| formula | space group | functional | result |
|---|---|---|---|
| Sr2Mg2Sb3 | C2/m | r2SCAN's bands fitted to HSE06's (with spin-orbit coupling) | E<sub>g</sub> of the adopted band structure in HSE06 with spin-orbit interaction 0.76 eV |
| K3BaSi8 | P6/mmm | r2SCAN | calculated E<sub>gap</sub> 0.0 eV |